1. ordered Sc0.5Al0.5N in P2/m: r2SCAN-L V/N 9.9 Å³/atom
2. Si6CSn2Ge3 in C2: r2SCAN heat of formation 0.19 eV atom⁻¹